DFT results

Within the study of a defect (r2SCAN+rVV10, against HSE06's band edges), Ag at an interstitial site in S2 Sc2 Te1 in Immm, no. 71 is found to have a defect's formation energy in mid-gap, under the growth that favours it of 0.02 eV and an interstitial's formation energy in mid-gap, from its element of 0.02 eV.